Calculations on Sn2GeSe3 (space group P-3m1) (+3% biaxial strain in the (10-10) plane, other dimensions held) with PBE yield a strain energy E_s of 17.04 meV per atom and an avg. in-plane stress (+ = tension) of 3.219 GPa.
With SCAN, we obtain for Na2Te (space group Fm-3m) (+0.8% uniaxial strain along [111]) (remark: doubtful: the cell may not be fully relaxed) a strain energy E_s of 0.187 meV per atom and a uniaxial stress (tension positive) of 0.500 GPa.
Calculations on CuIn2GeO6 (space group #187) ((0001) plane strained biaxially by +1.2%) with CHGNet 0.3.0 (machine-learned potential) yield a strain energy E_s of 1.953 meV per atom and an avg. in-plane stress (+ = tension) of 2.095 GPa.
Calculations on YSc5GaN7 (space group #8) ((001) plane strained biaxially by +1.6%) with PET-OMAD-S+D3(BJ) (machine-learned potential) yield a strain energy E_s of 7.319 meV per atom and an avg. in-plane stress (+ = tension) of 6.406 GPa.